When a C substitutional on N next to a missing O atom in orthorhombic disilicon dinitride oxide (Si2N2O) (space group Cmc21, No. 36) (most stable geometry for each charge state) is calculated with DFT (r2SCAN) (remark: not checked against measurements), the transition level above valence band (0/-1) is 2.06 eV, the pressure coefficient of the transition level's height above the valence band (0/-1) is 21 meV/GPa and the pressure coefficient of the transition level's depth below the conduction band (0/-1) is 46 meV/GPa.

We ran rev-vdW-DF2//r2SCAN+rVV10 on S-covered (3.8 per nm²) rearranged C54-TiSi2(001), starting from the bare surface (A = 1.57 nm² per surface cell) (remark: a rebuilt layer, which a real surface needn't reach) and found that its work function is 4.41 eV and its change in work function from the unmodified surface is -0.18 eV.